Computed values

Cs2F6InLi (P-3m1, #164)
functional: HSE06
frequency of the lowest Γ-point optical mode (negative values denote imaginary frequencies): 38.94 cm^-1